crystal & system & method & remark & core-level C 1s binding energy (from the vacuum level of the adsorbate-free surface, calibrated to one measured line) [eV] \\
\hline
α-cristobalite SiO2(101) with 4.9 single silanols per nm² & C atom (bonded to 3 H and N; one of 2 alike) of intact adsorbed AlH3(NEtMe2), coverage 0.61 per nm² & HSE06 ΔSCF on r2SCAN+rVV10 geometries & its lab check passed, but had no case like this & 291.69 \\